Computed values

Crystal & Symmetry & Functional & Mean atomic volume [Å³/atom] \\
\hline
Ni$_4$Al intermetallic & I4/m, no. 87 & EAM (force field) & 11.8 \\